First-principles data

With DFT (PBEsol), we obtain for ordered Ga₀.₅Al₀.₅P (P-4m2) (under uniaxial strain of -1.5% in the [100] direction) a static dielectric constant of 11.6.